ruthenium monosilicide [Pm-3m, no. 221], compressed along the [111] axis, cell otherwise free to relax by GGA-PBEsol (remark: past the first instability in r2SCAN) -> compressive load per unit instantaneous area at 24% axial shortening 304.2 GPa, compressive load per unit instantaneous area at 26% axial shortening 359.5 GPa, compressive load per unit instantaneous area at 28% axial shortening 422.7 GPa, compressive load per unit instantaneous area at 30% axial shortening 494.4 GPa
platinum dialuminide [Fm-3m, no. 225], cubic fluorite, compressed along [110] with the remaining strain components free to relax by GGA-PBEsol -> compressive load per unit instantaneous area at 0.8% axial shortening 0.93 GPa, compressive load per unit instantaneous area at 2% axial shortening 2.05 GPa, compressive load per unit instantaneous area at 4% axial shortening 3.10 GPa, compressive load per unit instantaneous area at 5% axial shortening 3.38 GPa
aluminum arsenide [F-43m, no. 216], compressed along the [111] axis, cell otherwise free to relax by GGA-PBEsol (remark: past the first instability in r2SCAN) -> compressive load per unit instantaneous area at 20% axial shortening 18.9 GPa, compressive load per unit instantaneous area at 21.1% axial shortening 18.9 GPa, compressive load per unit instantaneous area at 22% axial shortening 18.7 GPa, compressive load per unit instantaneous area at 23% axial shortening 18.5 GPa, compressive load per unit instantaneous area at 24% axial shortening 17.7 GPa
TiSi2 [Fddd], C54 structure, axes b < a < c, in compression along [100], other stresses relaxed by RPBE -> compressive load per unit instantaneous area at 0.8% axial shortening 2.44 GPa, compressive load per unit instantaneous area at 2% axial shortening 6.41 GPa, compressive load per unit instantaneous area at 4% axial shortening 14.0 GPa, compressive load per unit instantaneous area at 6% axial shortening 22.8 GPa, compressive load per unit instantaneous area at 8% axial shortening 32.8 GPa, compressive load per unit instantaneous area at 10% axial shortening 44.0 GPa
ruthenium [Fm-3m, no. 225], compressed along the [111] axis, cell otherwise free to relax by RPBE -> compressive load per unit instantaneous area at 0.8% axial shortening 4.46 GPa, compressive load per unit instantaneous area at 2% axial shortening 11.6 GPa, compressive load per unit instantaneous area at 4% axial shortening 25.0 GPa
gallium antimonide [F-43m, no. 216], compressed along the [110] axis, cell otherwise free to relax by r²SCAN -> compressive load per unit instantaneous area at 12% axial shortening 13.7 GPa, compressive load per unit instantaneous area at 14% axial shortening 15.8 GPa, compressive load per unit instantaneous area at 14.6% axial shortening 16.0 GPa, compressive load per unit instantaneous area at 16% axial shortening 15.3 GPa